Simulation summary

We ran r²SCAN0 on cubic lead iron tantalate in Fm-3m, #225 (+3% strain along the [111] axis, no transverse cell relaxation) (remark: not the ground state) and found that its total magnetic moment per atom is 0.50 μB per atom.

We ran PET-OMat-S (machine-learned potential) on orthorhombic VMoGe4 in Pmc21, #26 and found that its average volume per atom is 15.8 Å3/atom.